Calculated properties

Formula, Space group, Case, Functional, Remark, log₁₀ solubility of Cl (Cl/host atomic ratio) at 100 °C, log₁₀ solubility of Cl (Cl/host atomic ratio) at 400 °C, log₁₀ solubility of Cl (Cl/host atomic ratio) at 800 °C
PtAl2, Fm-3m, "interstitial Cl, Cl takes a site of Pt and pushes that atom out, under 1 bar each of HCl and H2, if no compound forms", r2SCAN+rVV10 on rescaled r2SCAN geometries, "not checked against measurements; the lowest interstitial has a host atom off its site, which may take a high barrier to reach; in the undisturbed crystal it would dissolve less, bind to vacancies much more strongly and perhaps move faster", -20.1, -12.9, -9.4
titanium monoaluminide, P4/mmm, "Cl in an interstitial position, p(HCl) = p(H2) = 1 bar, assuming no compound formation", r2SCAN, "not checked against measurements; run without spin, though r2SCAN would give the crystal moments", -46.8, -28.4, -19.7
elemental iron, Im-3m, "vacancy-trapped chlorine, ferromagnetic phase exposed to Cl2 at 1 bar, equilibrated vacancy population, in the absence of compound formation", r2SCAN on rescaled RPBE geometries, not checked against measurements; this functional tends to overestimate metals' moments, -24.1, -14.5, -10.0